Computed values

formula & space group & theory & computed band gap [eV] \\
\hline
MgPb$_2$S$_2$Se & I4/mmm & DFT (LDA) & 0.9 \\